DFT results

Compound & Symmetry & Functional & Result \\
\hline
Sc3Pd5 & Cmmm & DFT (r2SCAN) & Sc 3d projected DOS at the Fermi level (states/eV per Sc atom) 0.63; Pd 4d projected DOS at the Fermi level (states/eV per Pd atom) 0.17 \\
CoMnCr2O6 & R3 & r²SCAN+U & slope of Eg versus pressure 7.4 meV/GPa; calculated ∂Eg/∂(ln V) -1.61 eV; calculated hydrostatic deformation potential of the lowest direct gap (dE/d ln V) -1.65 eV; slope of ln(magnetic moment) vs. ln(volume) 0.35; B 219 GPa \\
C₂₀H₁₈N₄ & #2 & r²SCAN+rVV10 shifted to the HSE06 gap & refractive index extrapolated to infinite wavelength 1.87; electronic dielectric constant 3.48; real refractive index (589 nm) 1.98; birefringence in the long-wavelength limit 0.594; birefringence at a wavelength of 589 nm 0.807; direct-transition absorption onset at α = 1 × 10⁴ cm⁻¹ 2.88 eV \\
B1 Ge1 Ta4 & #124 & DFT (r2SCAN) & electronic DOS at the Fermi energy 0.35 per eV per atom \\
rubidium tetracyanoborate (RbBC₄N₄) & #88 & DFT (r2SCAN) & electron effective mass m* 17.00 m_0 \\
Ca1 La3 Pt3 & #148 & DFT (r2SCAN) & Re(ε) at 633 nm -2.6; imaginary permittivity ε″ at 633 nm 10 \\
Mg2PSe & Cm & hybrid DFT (HSE06) & calculated minimum direct band gap 1.89 eV; calculated fundamental gap including spin–orbit effects 1.87 eV \\
Cu1 Ir1 Y2 & #11 & DFT (r2SCAN) & nearest-neighbour bond length d(Ir–Cu) 2.63 Å; nearest-neighbour bond length d(Y–Ir) 2.90 Å \\
Al1 La4 Te3 & #13 & r²SCAN+rVV10 & resistivity × MFP, worst axis 43.8 ×10⁻¹⁶ Ω m² \\
chromium disulfide (CrS₂) & #227 & DFT (r2SCAN) & electronic DOS at the Fermi energy 0.81 per eV per atom \\
Ti3Co2Ga4 & C2/m & DFT (r2SCAN) & largest local spin moment inside an integration sphere 1.05 μ_B \\
Ir5 Nb4 V1 & #123 & DFT (r2SCAN) & mean Bader effective charge QB of Nb 1.21 e; mean Bader effective charge QB of V 1.27 e; mean Bader effective charge QB of Ir -1.22 e \\
beryllium telluride (BeTe) & #136 & DFT (r2SCAN) & E_form -0.40 eV/atom \\
Nb1 Ru2 Ti1 & #225 & DFT (r2SCAN) & plasma frequency ωp 4.74 eV; Fermi velocity vF (rms) 3.83 ×10⁵ m/s; ρλ 9.99 ×10⁻¹⁶ Ω m² \\
Cr3 Fe1 Ta4 & #47 & DFT (r2SCAN) & ħω_p (intraband, unscreened) 4.84 eV; minimum unscreened plasma energy over polarizations 4.40 eV; energy of the lowest plasmon mode 22.51 eV; solar-weighted absorptance of an optically thick sample 42 %; T_vis of a 10 nm film 15 %; width of the hyperbolic region 0.00 eV \\
C3 Ga3 Mn4 Y2 & #5 & DFT (r2SCAN) & EF-referenced center of mass of the occupied Ga 4p partial DOS -3.42 eV; C 2p electron count per atom (filled states) 3.4; EF-referenced center of mass of the occupied C 2p partial DOS -4.04 eV \\